compound & space group & case & theory & specific surface energy [J/m2] \\
\hline
TiNb2Co2NiSi3 & P21/c & (101) surface, no spin & DFT (r2SCAN) & 2.84 \\